DFT results

Task: estimate the r²SCAN+rVV10 result for the reaction Ta-N + HBr → Ta-Br + H-N of one molecule with one Ta-N bond in amorphous Ta3N5 (at one 2 Å bond picked for a low transition state, with the attacked Ta bonded to 5 N, and the leaving N to 3 Ta at angles of 113° and 137° to the bond, in the product) (remark: a learned potential made the glass; other bonds change too; the molecule splits at another bond first; the attacked bond doesn't fully break).
Answer: Ta–N distance (attacked atom to leaving atom) 2.17 angstrom, distance from the molecule-derived Br to the attacked Ta site 3.09 angstrom, separation between the incoming molecule's Br and the transferred H 2.84 angstrom and leaving N–transferred H separation 1.05 angstrom